{"compound": "La₃Cu₄P₄O₂(101) surface", "space_group": "I4/mmm, no. 139", "system": "3.9 Å film", "method": "HSE06", "calculated energy gap [eV]": 0.00}
{"compound": "NbW₄Mo₂(010) surface", "space_group": "Fmm2, no. 42", "system": "8.9 Å film", "method": "rev-vdW-DF2", "calculated energy gap [eV]": 0.00}